First-principles data

Within MACE-MPA-0 (machine-learned potential), Pd3Rh in Pm-3m is found to have an enthalpy of mixing ΔH_mix with respect to pure Fm-3m palladium and Fm-3m rhodium of 72.24 meV atom⁻¹.